interstitial-type H defect near the boundary of non-crystalline Al2O3 on non-crystalline SiO2, distance to interface 1 = 0.7 Å, in a-SiO2, CN(O) = 1 at q = +1, CN(Al) = 2 at q = -1; DFT-HSE06 (remark: one site in one model; its depth differs with its charge; this method missed its lab check); (+1/-1) charge transition level above the a-Al2O3 VBM 3.68 eV; (+1/-1) charge transition level below the CBM of amorphous Al2O3 1.76 eV; (+1/-1) charge transition level above the a-SiO2 VBM 4.20 eV; (+1/-1) charge transition level below the CBM of amorphous SiO2 3.27 eV